Calculated properties

r²SCAN run on Ga dangling bond (backed by three N) after H addition, near the interface of Si3N4 on the polar faces of GaN, distance from interface 1 0.6 Å, within GaN, (0001) Ga-face in contact with Si3N4 (remark: one site in one model; this method missed its lab check) finished: Ga-H bond length (charge state 0) = 1.556 Å, harmonic Ga-H stretch wavenumber (charge state 0) = 1987 cm-1, anharmonic Ga-H stretch wavenumber (charge state 0) = 1940 cm-1, harmonic Ga-D stretch wavenumber (charge state 0) = 1415 cm-1, anharmonic Ga-D stretch wavenumber (charge state 0) = 1392 cm-1